DFT results

PBEsol on HSE06 geometries predicts that the (Ca<sub>Zr</sub> + V<sub>O</sub>) complex in monoclinic ZrO<sub>2</sub> (space group P2<sub>1</sub>/c) (charge +1, spin 1/2, on the O site with 3 Zr at a mean 2.09 Å, about C1 symmetry, nucleus: Zr with 7 O at 2.05 to 2.25 Å, 2.25 Å from the atom with the most spin) (remark: this charge is never the stable one; the isotropic part is numerically unsure by about 3 MHz; the isotropic part lacks core polarization) has an isotropic hyperfine parameter a for zirconium-91 of 8.12 MHz.

PBEsol on HSE06 geometries predicts that the (Ta<sub>Hf</sub> + Zr<sub>Hf</sub>) complex in monoclinic HfO<sub>2</sub> (charge 0, spin 1/2, about C1 symmetry, nucleus: Zr with 7 O at 2.04 to 2.28 Å, part of the defect, 3.4 Å from the atom with the most spin) (remark: hardly checked against measurements for such a metal; the isotropic part is numerically unsure by about 3 MHz; the isotropic part lacks core polarization) has an isotropic hyperfine parameter a for zirconium-91 of 9.01 MHz.

PBEsol on HSE06 geometries gives F on O's site next to La on Hf's site in HfZrO4 (space group Pc) (polar orthorhombic phase, Hf and Zr in alternate (001) planes, charge -1, spin 1/2, on the O site with 1 Hf and 2 Zr at a mean 2.11 Å, about C1 symmetry, nucleus: Zr with 7 O at 2.07 to 2.21 Å, 3.31 Å from the atom with the most spin) (remark: hardly checked against measurements for such a metal; much of the isotropic part may be the PAW potential's error; the isotropic part is numerically unsure by about 3 MHz; the orbital term is left out, and may be large; the isotropic part lacks core polarization) an isotropic hyperfine parameter a for zirconium-91 of 18.0 MHz.

PBEsol on HSE06 geometries gives the (V<sub>O</sub> + V<sub>O</sub>) complex in zircon-type ZrSiO<sub>4</sub> (charge -3, spin 1/2, about C1 symmetry, nucleus: Zr with 6 O at 2.20 to 2.68 Å and 1 Zr at 3.09 Å, with the most spin) (remark: hardly checked against measurements for such a metal; much of the isotropic part may be the PAW potential's error; the isotropic part is numerically unsure by about 3 MHz; the orbital term is left out, and may be large; the isotropic part lacks core polarization) an isotropic hyperfine parameter a for zirconium-91 of 54.0 MHz.

r²SCAN on HSE06 geometries gives La on Al's site next to Zr on Al's site in alpha-Al2O3 (space group R-3c) (charge 0, spin 1/2, about C3 symmetry, nucleus: Zr with 6 O at 2.08 to 2.13 Å, part of the defect and with the most spin) (remark: hardly checked against measurements for such a metal; much of the isotropic part may be the PAW potential's error; the isotropic part is numerically unsure by about 3 MHz; the orbital term is left out, and may be large; the isotropic part lacks core polarization; in a test radical the isotropic part was over 25% off the all-electron value) an isotropic hyperfine parameter a for zirconium-91 of 59.8 MHz.